| compound | system | functional | remark | result |
|---|---|---|---|---|
| Si(110) surface with all other sites capped by H | band of the Si-H stretch of SiH bonded to three Si (2 modes per cell) at the reacting site before the step Cl* + H* → HCl(g) (at two bonded surface atoms (Ge-Cl and Ge-H)), 1.3 nm² per periodic cell | rev-vdW-DF2 | - | average length of the bonds undergoing the stretching vibration 1.502 Å |
| CH2CC(O)CHCCC* + O* → CHCC(O)CHCCC* + OH* step on the (211) surface of Ir | - | optB88-vdW//rev-vdW-DF2 | not checked against measurements | reaction energy for separately adsorbed reactants and products 0.09 eV |
| a-InGaZnO4 obtained at a quenching rate of 270 K ps⁻¹ | O atom (neighbours Zn at 1.92 Å (which has 4 O), Zn at 1.95 Å (4 O), Zn at 1.99 Å (4 O), Zn at 2.03 Å (4 O); 3.13 Å from the defect) at an O vacancy (charge +2; the missing O was bonded to 2 In and 2 Zn; nearest metals In at 2.2 Å, In at 2.4 Å, Zn at 2.7 Å, Zn at 2.9 Å and Zn at 3.1 Å), 1 eV broadening applied, energy calibrant: measured ZnO peak | r2SCAN with half a core hole | not checked against measurements; a learned potential made the glass | O K-edge XAS peak cross-section (1st of 2 peaks) 1.78 Mb; maximum cross-section σ_max of O K-edge absorption peak 2 of 2 0.55 Mb |
| vacancy-compensated Ba-doped Pca2₁ HfO2, Ba on 3.12% of cation sites and vacancies on 1.56% of O sites | epitaxial constraint: polar phase (111), biaxial strain 0%, orientation of lowest energy for this phase, 1 SQS, Hf31BaO63 | HSE06 on r2SCAN+rVV10 geometries | not checked against measurements | HOMO energy relative to the polar Pca2_1 film, anion-aligned 0.00 eV; ΔE_CBM vs polar Pca21 film (anion alignment) 0.00 eV |
| Mo(NH3)Cl4*-to-Mo(HCl)(NH2)Cl3* conversion on Mo/N-terminated beta-Mo2N(001) | - | RPBE//rev-vdW-DF2 | - | barrier height from the adsorbed reactant to the transition state 1.42 eV |
| the gas-phase oxidative addition Ru(dmbd)(CO)2 + SiH2Cl2 → RuH(SiHCl2)(dmbd)(CO)2 | dmbd: 2,3-dimethylbutadiene | ωB97X-D3(BJ) | the bond is only partly broken in the product | r(Si···H) in the product (cleaved bond) 1.90 Å; MBO of the broken Si–H bond in the product 0.31; product Ru-Si bond length (bond formed by the reaction) 2.37 Å; Mayer bond index for the Ru-Si bond formed in the product 0.74; product Ru-H bond length (bond formed by the reaction) 1.63 Å; Mayer bond index for the Ru-H bond formed in the product 0.59 |
| clean (001) surface of C54-type TiSi2 | tricarbonyl(trimethylenemethane)ruthenium adsorbed on a full inhibitor layer of acetylacetone (enol) (bound by Hacac → C5H7O2* + H*; 2.6 per nm²), in-plane cell area 1.57 nm² | transition-state theory on optB88-vdW//r2SCAN+rVV10 | not checked against measurements; the slab has a lower form; with estimated vibrations | Arrhenius activation energy E_a,des for desorption of the intact molecule, T = 250 °C 0.64 eV; log10 of the rate constant for non-dissociative desorption in s⁻¹ at 150 °C 9.9; log10 of the rate constant for non-dissociative desorption in s⁻¹ at 250 °C 11.4; log10 of the rate constant for non-dissociative desorption in s⁻¹ at 350 °C 12.4 |
| perovskite modification of BaTiO3 | epitaxial (001) film, -2% in-plane biaxial strain, P4mm symmetry | DFT-PBEsol | not checked against measurements | ΔE_strain relative to the unstrained structure 21.7 meV per formula unit; ½(σ_11 + σ_22) in the film plane (positive when tensile) -3.5 GPa |
| CH3N* → CH2N* + H* on Rh(111) | - | harmonic transition-state theory on optB88-vdW//rev-vdW-DF2 | the same calculation in rev-vdW-DF2 missed its lab check on barriers | log10 of the forward rate constant in s⁻¹ at 200 °C 3.4; log10 of the forward rate constant in s⁻¹ at 300 °C 5.0; log10 of the forward rate constant in s⁻¹ at 400 °C 6.2; log10 of the reverse rate constant in s⁻¹ at 300 °C, per site at unit coverages 6.4 |
| vacancy-compensated Ca-doped Pca2₁ ZrO2, Ca on 3.12% of cation sites and vacancies on 1.56% of O sites | (001)-oriented film, ε = -3% (biaxial), one Zr31CaO63 special quasirandom structure, monodomain, x1 along the long cell axis, x3 along P referenced to fluorite | DFT (LDA) | not checked against measurements | elastic stiffness constant C44 84 GPa; elastic stiffness constant C55 94 GPa; elastic stiffness constant C66 136 GPa |
| a-In–Ga–Zn–O with cation ratio In:Ga:Zn = 1:1:4 | Zn atom (neighbours O at 1.84, 1.98 and 2.02 Å; nearest metal Ga at 2.76 Å; 1.71 Å from the defect) at an O vacancy (charge +1; the missing O was bonded to 1 Ga and 3 Zn; nearest metals Ga at 1.7 Å, Zn at 1.7 Å, Zn at 2.2 Å, Zn at 2.6 Å and Zn at 2.9 Å) | HSE06 on r2SCAN geometries | not checked against measurements; a learned potential made the glass; the isotropic part lacks core polarization; this form is never the stable one in HSE06 | isotropic part of the ⁶⁷Zn hyperfine interaction 13.1 MHz; principal ⁶⁷Zn hyperfine coupling constant of smallest magnitude 2.1 MHz; ⁶⁷Zn hyperfine coupling A_yy (intermediate-magnitude principal value) 8.4 MHz; principal value of A(⁶⁷Zn) with the largest magnitude 28.8 MHz |
| reaction MoO2Cl2(g) + Si2H6(g) → MoO2(SiH3)Cl(g) + SiH3Cl(g) | - | ωB97X-D3(BJ) | a species has a lower, rearranged form | molar reaction entropy Δ_rS at T = 298 K and p = 1 bar 14.4 J/(mol K); ΔZPE of reaction 0.9 kJ mol⁻¹ |